monolayer BiOI/ZrSiSe interface; r2SCAN+rVV10; unrelaxed work of separation: 0.232 J/m²; spacing: 3.608 Å; work function of the contact: 4.901 eV; change of vacuum level on adding the sheet: -0.033 eV
Ag3In/GaN(000-1); r2SCAN; interface energy: 1.19 J/m²